| compound | space group | system | functional | net spin within the atom's Voronoi cell [electrons] |
|---|---|---|---|---|
| monoclinic hafnium oxide | No. 14 | C–C defect pair (C<sub>O</sub>–C<sub>O</sub>), charge -1, spin 1/2, on the O site with 4 Hf at a mean 2.20 Å and the O site with 3 Hf at a mean 2.08 Å, about C1 symmetry, nucleus: Hf with 6 O at 2.07 to 2.27 Å and 1 C at 2.35 Å, 3.7 Å from the atom with the most spin | PBEsol on HSE06 geometries | 0.055 |